Computed values

formula, symmetry, case, theory, electron effective mass [m_e], observed
Zn2CdSnO4, Imm2, -, SCAN, 0.66, -
N-Nb2O5, -, -, r²SCAN, 0.69, Nb2O5 (phase not stated): electron mass 3 m_e (density-of-states)
B6P5As, Cm, +2.25% shear strain between [001] and [010], GGA-PBEsol, 0.31, -
CClN, R3m, -, LDA, 1.23, -
InGeS3, C2/m, at 0.5 GPa, r2SCAN+D3(BJ), 0.31, -
ordered Cd0.5Zn0.5Te, Pm, -, r²SCAN, 0.10, -
PbB2O3F2, P31m, -, SCAN+rVV10, 0.98, -
Pb3Sb2O8, C2/m, -, GLLB-SC, 0.48, -